[HSE06+D3] Na2CdC2O6 in R-3: volume = 11.3 Å³ per atom